Computed values

Ni8ZnP2 (P-1) was studied in r2SCAN, where its spectral extent of optical hyperbolicity equals 0.00 eV and its average interband dielectric loss factor ε″ over the 800–2500 nm band equals 46.
GaSe₈Zr₄ (R-3m, rhombohedral) was studied in r2SCAN+rVV10, where its real part of the dielectric constant at a wavelength of 633 nm equals 13 and its optical dielectric constant (imaginary part, 633 nm) equals 8.8.
AgHf₄Rh (P4/mmm, tetragonal) was studied in r2SCAN, where its avg. Bader charge (Hf) equals 0.70 e, its avg. Bader charge (Rh) equals -1.68 e and its avg. Bader charge (Ag) equals -1.14 e.
Sc3Sb (Pmmn) was studied in r2SCAN, where its average QTAIM atomic volume of Sc equals 17.2 Å^3 and its average QTAIM atomic volume of Sb equals 38.2 Å^3.